{"formula": "slab model of the orthorhombic Pca21 ZrO₂ (001) surface (free-standing, 2 cation layers)", "case": "polar axis: c, cell area: 27 Å², adsorbed H₂O: 2 per face, H⁺ moved from positive to negative face: 1", "xc": "PBEsol on r2SCAN+rVV10 geometries", "remark": "not checked against measurements", "surface energy (mean of both faces, relative to the crystal and free H2O at 0 K) [J/m²]": -0.27, "energy relative to the bulk monoclinic (P21/c) phase and free H2O at 0 K [meV per cation]": -173.4, "energy of the crystal that it was cut from relative to the bulk monoclinic (P21/c) phase [meV per cation]": 52.3}
{"formula": "amorphous InGaZnO₄", "case": "O atom (bonded to 2 Ga and 1 Zn; 3.29 Å from the defect) at an O vacancy holding one H (charge -1; as H on metal; the missing O was bonded to 1 Ga and 2 Zn; nearest metals Zn at 1.9 Å, Ga at 2.0 Å, Zn at 2.1 Å, Ga at 2.6 Å and Zn at 2.9 Å)", "xc": "HSE06 on r2SCAN geometries", "remark": "such values missed their lab check; a learned potential made the glass; metals trap two of the electrons, and in HSE06 such forms are almost never as stable as charge +1; includes a lasting rearrangement of the glass", "quadrupole coupling C_Q of ¹⁷O [MHz]": 5.15}
{"formula": "the aqueous cleavage of the Ge-Sn bond of Ge(OH)3-SnH3 (a cluster model of GeSn) by F⁻", "case": "3 further explicit waters, etchant at 1 mol/L, associative path", "xc": "ωB97M-V/SMD//B3LYP-D4", "remark": "this method missed its lab check", "Gibbs energy of the third intermediate relative to the separated reactants (with the bond broken and a new group on the center, 25 °C) [kJ/mol]": 80.8, "Gibbs energy of the fourth transition state relative to the separated reactants (H transfer, 25 °C) [kJ/mol]": 108.1, "Gibbs energy of the product complex relative to the separated reactants (25 °C) [kJ/mol]": 28.6}
{"formula": "stack of α-In2Se3-type Ga2Se3 (fourfold side down), α-In2Se3-type Ga2Se3 (fourfold side down) and α-In2Se3-type Ga2Se3 (fourfold side up) (bottom to top) in AbBcA BaAcB AcBbA stacking", "case": "registry given bottom first, anions in caps", "xc": "r2SCAN+rVV10", "remark": "not checked against measurements", "share of the conduction band minimum on layer 2 from the bottom [%]": 3, "share of the conduction band minimum on layer 3 from the bottom [%]": 0.00}
{"formula": "(110) facet of CoAl, Al/Co-terminated, with adsorbed CH₃", "case": "cell cross-section 0.91 nm^2", "xc": "rev-vdW-DF2", "work function (6.6 per nm²) [eV]": 4.19, "mean Bader charge per adsorbate (6.6 per nm²) [e]": -0.46, "work function (7.7 per nm²) [eV]": 4.26, "mean Bader charge per adsorbate (7.7 per nm²) [e]": -0.42, "work function (8.8 per nm²) [eV]": 4.28, "mean Bader charge per adsorbate (8.8 per nm²) [e]": -0.42}
{"formula": "gaseous AlBr3(thf)⁻", "case": "doublet, in loosely held pieces, anion of: tribromo(tetrahydrofuran)aluminium", "xc": "ωB97X-D3(BJ)", "shortest Al-Br distance [Å]": 2.348, "Al-O distance [Å]": 5.367}
{"formula": "layered hexagonal (held flat) AlN with Sc on 27.1% of the cation sites", "case": "clamped to the wurtzite phase's (0001) plane at +1% biaxial strain, one quasi-random Al35Sc13N48 cell", "xc": "r²SCAN", "remark": "not checked against measurements", "energy relative to the wurtzite film [meV per formula unit]": 216.9}
{"formula": "Si(100)-(2×1), with one H on each dimer atom", "case": "etch step (*Si)2(*SiH)SnF + HF(g) → (*Si)2SnF2 + *SiH2 (HF breaking the Sn-Si dimer bond; Sn in place of the reacting Si atom), 1.18 nm² cell", "xc": "HSE06-D3(BJ)//r2SCAN+rVV10", "remark": "not checked against measurements", "adsorption energy before reaction (negative if bound) [eV]": -0.56, "reaction energy (from the separated reactants to the product) [eV]": -0.36}
{"formula": "gaseous GaH3(OH2)", "xc": "PBE0-D3(BJ)", "dipole moment [D]": 3.58, "HOMO energy [eV]": -7.80, "theoretical HOMO-LUMO gap [eV]": 6.73, "zero-point energy [kJ/mol]": 117.8, "standard entropy at 298 K [J/(mol K)]": 297, "harmonic wavenumber of the strongest infrared band [cm-1]": 760}
{"formula": "α-cristobalite SiO₂(101) surface with 4.9 single silanol groups per nm²", "case": "surface O atom (bonded to Si, and to Si of the adsorbate; 0.1 Å above the adsorbate-free surface's top heavy atom) beside the adsorbed product of the step O-SiH2(NEt2)* + N2O → O-SiH(NEt2)(OH)* + N2 (earlier: SiH2(NEt2)2 binds at O-H and loses NEt2 as HNEt2), adsorbed at an areal density of 0.61/nm²", "xc": "r2SCAN on r2SCAN+rVV10 geometries", "remark": "the product may have lower forms", "Bader charge of O (ground state) [e]": -1.63, "Bader charge of O (with the core hole, counting its charge) [e]": -0.91}
{"formula": "Zr₅Ge₃", "sg": "P6₃/mcm, hexagonal", "case": "DFT-r2SCAN optimised crystal structure", "xc": "PBEsol + Boltzmann transport with a constant relaxation time", "remark": "the same calculation in r2SCAN missed its lab check on Hall coefficients for a constant mean free path", "ordinary weak-field Hall coefficient at 295 K (negative if electron-like) (field along a) [×10⁻¹⁰ m³/C]": -0.045, "ordinary weak-field Hall coefficient at 295 K (negative if electron-like) (field along c) [×10⁻¹⁰ m³/C]": 13.2, "ordinary weak-field Hall coefficient at 295 K (negative if electron-like) (averaged over directions) [×10⁻¹⁰ m³/C]": 4.37}
{"formula": "slab model of the orthorhombic Pca21 HfO₂ (010) surface (free-standing, 6 cation layers)", "case": "polar axis [001], HCl-covered surfaces (2 HCl/26 Å² each)", "xc": "r2SCAN+rVV10", "remark": "not checked against measurements", "mean cation Bader charge in cation layer 1 (counted from the surface, mean of both faces) [e]": 2.62, "mean cation Bader charge in cation layer 2 (counted from the surface, mean of both faces) [e]": 2.66, "mean cation Bader charge in cation layer 3 (counted from the surface, mean of both faces) [e]": 2.66}
{"formula": "wurtzite GaN", "sg": "P63mc", "case": "Ga on N's site, net spin 2 μB at charge +2 and 3 μB at charge +1", "xc": "r²SCAN", "mass-weighted displacement ΔQ between the charge states (+2/+1) [amu^½ Å]": 2.26, "largest displacement of an atom between the charge states (+2/+1) [Å]": 0.21}
{"formula": "the aqueous cleavage of the Si-O bond of SiF3-OSi(NH2)3 (a cluster model of silicon oxynitride) by HF with H3O⁺", "case": "3 further explicit waters, etchant at 1 mol/L, its parts already together, associative path", "xc": "ωB97M-V/SMD//B3LYP-D4", "remark": "this method missed its lab check", "electronic energy of the third intermediate relative to the separated reactants (adduct) [kJ/mol]": -136.3, "electronic energy of the fourth transition state relative to the separated reactants (Si-O breaks and H transfer) [kJ/mol]": -119.8, "electronic energy of the product complex relative to the separated reactants [kJ/mol]": -139.1}
{"formula": "amorphous Si₃N₄ film surface with NH₂ and NH site densities of 4.3 and 4.3 nm⁻², respectively", "case": "reaction Ru(dmbd)(CO)3 → RuC9H10O3(NH2)* (in which the surface's Si-N bond parts, with what it took from the surface in brackets; Ru(dmbd)(CO)3 = tricarbonyl(2,3-dimethylbutadiene)ruthenium) at a full inhibitor layer of acetylacetone (enol) (bound by Hacac + NH2* → C5H7O2* + NH3; 3.4 per nm²), cell footprint 1.16 nm², gas pressure set to 10 Pa", "xc": "transition-state theory on rev-vdW-DF2//r2SCAN+rVV10", "remark": "not checked against measurements; from a constrained structure, not a true saddle; its edge-sharing tetrahedra may be unusually reactive; one patch of a glass that a learned potential made; other bonds change too; the final products' energy is unknown; the slab has a lower form; with estimated vibrations", "log10 of the net rate per site in s⁻¹, ignoring competing reactions (150 °C)": -47.5, "log10 of the net rate per site in s⁻¹, ignoring competing reactions (250 °C)": -39.0, "log10 of the net rate per site in s⁻¹, ignoring competing reactions (350 °C)": -33.3}
{"formula": "hydrogenated amorphous Si network (H₁₂Si₁₀₈) in which 10% of the atoms are H", "case": "reaction Si-Si + H2 → Si-H + H-Si of one molecule with one Si-Si bond, one typical site, d(Si–Si) = 2.36 Å, attacked Si bound to 4 Si, leaving Si to 4 Si, ∠(attacked–leaving–neighbor) = 88°, 102°, 111°", "xc": "PBE0-D3(BJ) on r2SCAN+rVV10 geometries", "remark": "the same calculation in r2SCAN+rVV10 missed its lab check on reaction energies; a learned potential made the glass; other bonds change too; some cells of the glass have a lower form", "reaction energy (from the free gas and the empty glass, negative if favourable) [eV]": 0.92}
{"formula": "argutite (GeO₂)", "case": "aluminum at the germanium position, charge 0, spin 1/2, about Cs symmetry, nucleus: Al with 6 O at 1.83 to 1.97 Å, part of the defect, 1.97 Å from the atom with the most spin", "xc": "r2SCAN on HSE06 geometries", "quadrupole coupling eQVzz/h of ²⁷Al [MHz]": -3.91, "net spin on the atom (in its Voronoi cell) [electrons]": -0.006}
{"formula": "ZnTe", "sg": "F4̄3m, cubic", "case": "Na solute atom at an Zn lattice site, coherent TB on (111),, ortho-twin, in the -1 charge state", "xc": "r²SCAN", "remark": "not checked against measurements", "segregation energy (on the site nearest the fault plane, negative if bound, from the side of the polar fault on which the guest's energy is lower) [eV]": -0.021, "segregation energy (on the lowest site near the fault, negative if bound, from the side of the polar fault on which the guest's energy is lower) [eV]": -0.026}
{"formula": "a Si vacancy near the interface of SiO2 on Si(001) under 1.5% biaxial compression", "case": "2.1 Å into the Si from interface 1, at a site bonded to 4 Si", "xc": "HSE06", "remark": "one site in one model; shallow levels aren't counted", "stable charge with the Fermi level at the VBM of Si [e]": 1, "stable charge with the Fermi level at the CBM of Si [e]": -2}
{"formula": "H atom transfer from adsorbed SiHF₂ to the Si-terminated TaSi₂(101̄2) surface, leaving SiF₂*", "xc": "harmonic transition-state theory on RPBE//rev-vdW-DF2", "log10 of the forward rate constant in s⁻¹ (200 °C)": 10.7, "log10 of the forward rate constant in s⁻¹ (300 °C)": 11.2, "log10 of the forward rate constant in s⁻¹ (400 °C)": 11.5, "log10 of the backward rate constant in s⁻¹ (300 °C, per site at unit coverages)": 9.4}
{"formula": "transition state of the gas-phase silylation CoCp(CO)2 + SiH4 → Co(SiH3)(CO)2 + CpH", "case": "S = 1 pathway", "xc": "ωB97X-D3(BJ)", "Co-C distance (breaking bond) [Å]": 2.13, "Co-C Mayer bond order (breaking bond)": 1.12, "H-Si distance (breaking bond) [Å]": 2.05, "H-Si Mayer bond order (breaking bond)": 0.26, "Co-Si distance (forming bond) [Å]": 2.36, "Co-Si Mayer bond order (forming bond)": 0.70}
{"formula": "(Zn, Hf)-codoped w-GaN with Zn on 4.17% and Hf on 4.17% of cation sites", "case": "fully relaxed, single Ga₄₄Zn₂Hf₂N₄₈ SQS", "xc": "r2SCAN+rVV10", "effective coordination number of Ga": 4.0, "mean bond length of Ga [Å]": 1.946, "effective coordination number of Zn": 4.0, "mean bond length of Zn [Å]": 2.024, "effective coordination number of Hf": 4.0, "mean bond length of Hf [Å]": 2.036}
{"formula": "a shorted capacitor of tetragonal (P4mm) BaTiO3 (001) between Ag(001) electrodes", "case": "17 cation planes thick, ending in BaO, fcc Ag strained to fit the film, abrupt single-domain model", "xc": "RPBE on r2SCAN+rVV10 geometries", "remark": "not checked against measurements; sensitive to the k-mesh", "out-of-plane electric field in the film (negative if it opposes the polarization) [MV/cm]": -2.4}
{"formula": "gaseous GeH2(OMe)⁻", "case": "singlet, anion of: dihydrido(methoxo)germanium", "xc": "ωB97X-D3(BJ)", "zero-point energy [eV]": 1.475, "lowest harmonic wavenumber [cm-1]": 160, "highest harmonic wavenumber [cm-1]": 2975}
{"formula": "AlNi", "sg": "Pm3̄m, cubic", "case": "Co_Ni at the (112) APB, R = 1/2[111̄]", "xc": "r²SCAN", "Bader charge of Co (on the site nearest the fault plane) [e]": -1.25, "distance from Co to its nearest atom (on the site nearest the fault plane) [Å]": 2.463, "Bader charge of Co (far from the fault) [e]": -1.98, "distance from Co to its nearest atom (far from the fault) [Å]": 2.48, "relaxation volume (far from the fault) [Å³]": 0.1}
{"formula": "gas-phase reaction OCHCHCO → OCCHCO + H", "xc": "a collision-limit estimate on CCSD(T)//PBE0-D3(BJ) with Lindemann falloff", "remark": "not checked against measurements", "log10 of an upper bound on the rate constant in s⁻¹ (300 °C, in 100 Pa of N2)": -17.3}
{"formula": "clean Ru(0001)", "case": "reaction HfCp(NMe2)3 → C11H22HfN3* + H* (by C-H scission; HfCp(NMe2)3 = (cyclopentadienyl)tris(dimethylamido)hafnium) at a full inhibitor layer of butanal (bound by butanal → C4H7O* + ½ H2; 3.8 per nm²), simulation cell cross-section 1.57 nm²", "xc": "rev-vdW-DF2//r2SCAN+rVV10", "remark": "not checked against measurements; an unconfirmed saddle", "transition-state energy (relative to the separated reactants) [eV]": 0.59, "activation barrier (from the adsorbed state) [eV]": 1.18, "shift of the transition-state energy by the inhibitor (inhibited less uninhibited surface, each at its best site) [eV]": 2.92}
{"formula": "the gas-phase reaction PCl2(NiPr2) → PCl2 + NiPr2", "xc": "ωB97M-V//PBE0-D3(BJ)", "remark": "not checked against measurements", "bond dissociation enthalpy at 298 K [kJ/mol]": 305.6, "Gibbs energy of reaction at 298 K and 1 bar [kJ/mol]": 245, "Gibbs energy of reaction at 500 K and 1 bar [kJ/mol]": 203, "Gibbs energy of reaction at 700 K and 1 bar [kJ/mol]": 162}
{"formula": "polar Pca2₁ Hf₀.₅Zr₀.₅O₂ containing Cd on 6.25% of cation sites together with compensating O-site vacancies on 3.12% of O sites", "case": "fully relaxed (zero stress), one Hf₁₅Zr₁₅Cd₂O₆₂ SQS realization, single ferroelectric domain, Voigt axes 1 ∥ long lattice vector and 3 ∥ P counted from fluorite", "xc": "r2SCAN+rVV10", "clamped-ion piezoelectric constant e33 [C/m²]": 0.56, "internal-strain part of the piezoelectric constant e33 [C/m²]": -1.73, "clamped-ion elastic constant C33 [GPa]": 417}
{"formula": "zircon-type ZrSiO₄", "case": "vacant zirconium site, charge -3, spin 1/2, about Cs symmetry, nucleus: Zr with 8 O at 1.97 to 2.38 Å, 2.37 Å from the atom with the most spin", "xc": "PBEsol on HSE06 geometries", "remark": "this charge is never the stable one; the state is in doubt; the isotropic part is numerically unsure by about 3 MHz; the isotropic part lacks core polarization", "isotropic ⁹¹Zr hyperfine coupling a [MHz]": 6.41}
{"formula": "Me-amd-covered Ni/Si-terminated NiSi(111)", "case": "1.54 nm² cell, Me-amd: N,N'-dimethylacetamidinate", "xc": "RPBE//rev-vdW-DF2", "remark": "not checked against measurements; the surface itself rearranges; a forced packing, past saturation", "mean formation energy per adsorbate (5.2 per nm², against CH4(g), NH3(g) and H2(g)) [eV]": 7.23}
{"formula": "gas-phase ligand-exchange reaction WF₆ + BH₃ → WHF₅ + BH₂F", "xc": "transition-state theory with Eckart tunneling on PW6B95-D3(BJ)//ωB97X-D3(BJ) (ωB97X-V for some structures)", "remark": "not checked against measurements", "log10 of the rate constant in cm³ molecule⁻¹ s⁻¹ (100 °C, high-pressure limit)": -16.5, "log10 of the rate constant in cm³ molecule⁻¹ s⁻¹ (200 °C, high-pressure limit)": -15.6, "log10 of the rate constant in cm³ molecule⁻¹ s⁻¹ (300 °C, high-pressure limit)": -15.0, "log10 of the rate constant in cm³ molecule⁻¹ s⁻¹ (400 °C, high-pressure limit)": -14.6}